{"compound": "Ti3Hf2N5", "space_group": "C2/m", "system": "uniaxially strained by +1.5% along [001]", "method": "DFT (r2SCAN)", "density of states within about 0.2 eV of the Fermi level [states/eV per atom]": 0.381, "energy relative to the unstrained cell [meV/atom]": 2.639, "uniaxial stress, positive in tension [GPa]": 5.573}
{"compound": "Fe2Co4PbSi", "space_group": "R-3m", "method": "DFT (r2SCAN)", "density of states within about 0.2 eV of the Fermi level [states/eV per atom]": 0.472, "spin polarisation near the Fermi level [%]": -28.62, "largest spin moment on one atom [μB]": 3.032}
{"compound": "Ga2NP", "space_group": "R-3m", "system": "on the lattice of Al2NP", "method": "DFT (r2SCAN)", "density of states within about 0.2 eV of the Fermi level [states/eV per atom]": 0.223, "mean Fermi velocity [10⁵ m/s]": 9.655}
{"compound": "RhRu3", "space_group": "R-3m", "method": "PW91", "density of states within about 0.2 eV of the Fermi level [states/eV per atom]": 1.090, "mean Fermi velocity [10⁵ m/s]": 5.491}
{"compound": "NiPt2CoGe4", "space_group": "Pm", "method": "WC", "density of states within about 0.2 eV of the Fermi level [states/eV per atom]": 0.386}
{"compound": "SnC", "space_group": "Pmma", "method": "SCAN", "density of states within about 0.2 eV of the Fermi level [states/eV per atom]": 0.323}
{"compound": "L12 FeNi3", "space_group": "Pm-3m", "method": "DFT (LDA)", "density of states within about 0.2 eV of the Fermi level [states/eV per atom]": 0.758, "spin polarisation near the Fermi level [%]": -58.83, "shear modulus (Hill average) [GPa]": 124.5, "Young's modulus (Hill average) [GPa]": 323.6, "elastic constant C11 [GPa]": 363.6, "elastic constant C12 [GPa]": 222.4, "measured": "C11 = 246 GPa (298 K), C12 = 148 GPa (298 K)"}
{"compound": "beta-GaCo", "method": "DFT-PBEsol", "density of states within about 0.2 eV of the Fermi level [states/eV per atom]": 0.597, "mean Fermi velocity [10⁵ m/s]": 2.774}
{"compound": "ZrCu", "space_group": "Cm", "method": "DFT-PBE", "density of states within about 0.2 eV of the Fermi level [states/eV per atom]": 0.994}
{"compound": "PtZnSb3", "space_group": "I4mm", "method": "LDA (VWN)", "density of states within about 0.2 eV of the Fermi level [states/eV per atom]": 0.518}
{"compound": "LiPd3", "space_group": "Pm-3m", "system": "lattice parameters set to Pd3Sn values", "method": "revPBE", "density of states within about 0.2 eV of the Fermi level [states/eV per atom]": 1.208, "mean Fermi velocity [10⁵ m/s]": 2.751}
{"compound": "TaWS4", "system": "sheet, on the lattice of TaWSe4", "method": "DFT-PBE", "density of states within about 0.2 eV of the Fermi level [states/eV per atom]": 0.348}
{"compound": "W3GeSi5", "space_group": "Fmm2", "system": "at a pressure of 12 GPa", "method": "DFT-PBEsol", "density of states within about 0.2 eV of the Fermi level [states/eV per atom]": 0.083}
{"compound": "Ru", "space_group": "Fm-3m", "method": "RPBE", "density of states within about 0.2 eV of the Fermi level [states/eV per atom]": 1.133, "mean Fermi velocity [10⁵ m/s]": 6.541, "shear modulus (Hill average) [GPa]": 182.8, "Young's modulus (Hill average) [GPa]": 453.6, "elastic constant C11 [GPa]": 453.9, "elastic constant C12 [GPa]": 210.5, "measured": "Ru (P63/mmc): Young's modulus = 411.88 GPa; Ru (hcp, P63/mmc): shear modulus = 173 GPa (298 K, annealed)"}
{"compound": "ZrCo2Si6", "space_group": "P-3m1", "system": "-2% (11-20) biaxial strain", "method": "DFT-PBEsol", "density of states within about 0.2 eV of the Fermi level [states/eV per atom]": 0.317, "energy relative to the unstrained cell [meV/atom]": 10.38, "mean in-plane stress, positive in tension [GPa]": -5.812}
{"compound": "Cd2Si2As3Br3", "space_group": "Cm", "method": "r2SCAN+rVV10", "density of states within about 0.2 eV of the Fermi level [states/eV per atom]": 0.138}
{"compound": "Al2CuAg2", "space_group": "Immm", "system": "biaxially strained by +1% in the (001) plane, cell otherwise fixed", "method": "DFT (r2SCAN)", "density of states within about 0.2 eV of the Fermi level [states/eV per atom]": 0.289}
{"compound": "Ir5Ru", "space_group": "C2/m", "method": "DFT (LDA)", "density of states within about 0.2 eV of the Fermi level [states/eV per atom]": 0.840}
{"compound": "TiGeSi", "space_group": "C2/c", "system": "+1% uniaxial strain along [100]", "method": "DFT-PBE", "density of states within about 0.2 eV of the Fermi level [states/eV per atom]": 0.366, "energy relative to the unstrained cell [meV/atom]": 1.001, "uniaxial stress, positive in tension [GPa]": 2.311}
{"compound": "orthorhombic PtSi", "system": "uniaxially strained by +1% along [100]", "method": "WC", "density of states within about 0.2 eV of the Fermi level [states/eV per atom]": 0.235}
{"compound": "BiZnCu6", "space_group": "Pmm2", "system": "-2% (010) biaxial strain", "method": "DFT (LDA)", "density of states within about 0.2 eV of the Fermi level [states/eV per atom]": 0.287}
{"compound": "ZrHf2Se6", "space_group": "P-3m1", "method": "DFT-PBE", "remark": "doubtful", "density of states within about 0.2 eV of the Fermi level [states/eV per atom]": 0.332}
{"compound": "TiGe2TaO6", "space_group": "P4/mmm", "method": "DFT-PBEsol", "density of states within about 0.2 eV of the Fermi level [states/eV per atom]": 0.314}
{"compound": "Ta2Hf", "space_group": "Fd-3m", "method": "WC", "density of states within about 0.2 eV of the Fermi level [states/eV per atom]": 2.083}